Computed values

The band of the umbrella of CH3 bonded to N (2 modes per cell) at the reacting site after the step O-Hf(C5H5)(NMe2)2* → O-HfH(C5H5)(NMe2)* + MeN=CH2 (earlier: HfCp(NMe2)3 binds at O-H and loses NMe2 as HNMe2) on α-cristobalite SiO2(101) surface with 4.9 single silanol groups per nm² (cell area 1.6 nm²) was studied in r2SCAN+rVV10 (remark: such values missed their lab check in r2SCAN+rVV10; the product may have lower forms), where its harmonic wavenumber (intensity-weighted mean) equals 1454 cm-1 and its harmonic wavenumber with D in place of H equals 1105 cm-1.

The band of the scissor of CH2 bonded to C and N (mixed with the antisymmetric deformation of CH3 bonded to C; antisymmetric deformation of CH3 bonded to N; 2 modes per cell) at the reacting site after the step Si-H* + Hf(NEtMe)4 → Si-Hf(NEtMe)3* + HNEtMe on (2×1)-reconstructed Si(100) surface with each dimer atom capped by a single H (cell area 1.2 nm²) was studied in r2SCAN+rVV10 (remark: the product may have lower forms), where its harmonic wavenumber (intensity-weighted mean) equals 1482 cm-1 and its harmonic wavenumber with D in place of H equals 1089 cm-1.